Calculated properties

We ran DFT-LDA on a (001)-oriented film of YCoAl2 (roughly 14 Å in thickness, outermost Al sites occupied by Ge) and found that its work function is 4.3 eV.

When a (10-11) slab of Cr2Pd2C [R-3m] (9.6 Å thick) is calculated with GGA-PBEsol, the work function is 4.6 eV.

When a (010) film of Mg2CuNiGe2 (about 12 Å thick ({001} on the underlying tetragonal axes), with In for the outermost Mg) is calculated with GGA-PBEsol, the work function is 4.4 eV.

When a (11-20) slab of WMo2AlN4 [P3m1] (4.4 Å thick) is calculated with rev-vdW-DF2, the work function is 4.1 eV.

We ran r2SCAN+SOC on a (100) slab of BaIrPtGa2 [P4/nmm] (6.6 Å thick) and found that its work function is 3.5 eV.

When a (100)-oriented film of HfNbPd (thickness: approx. 8 Å, indexing: ordered cell) is calculated with r2SCAN meta-GGA, the work function is 3.6 eV.

We ran HISS on a (100) slab of V8Mo [I4/mmm] (13.4 Å thick) and found that its work function is 3.5 eV.

When the (110) surface of TiCrMnAl [F-43m] (6.3 Å film) is calculated with r2SCAN meta-GGA (remark: doubtful), the work function is 4.4 eV.